Calculated properties

We ran PET-MAD-S 1.6 (machine-learned potential) on CaAg4P2 (space group Cmmm) and found that its K0 is 77 GPa.

We ran PBEsol on VNi4S4 (space group I-42m) and found that its K0 is 132 GPa.